Computed values

1. sulfur-vacancy–fluorine complex near the interface of amorphous-HfO2-capped monolayer MoS2, 1.5 Å into the monolayer MoS2 from interface 1: HSE06+D3(BJ) (remark: one site in one model; this method missed its lab check) isotropic part of the 95Mo hyperfine tensor at the atom with the largest spin, charge state -2 74.7 MHz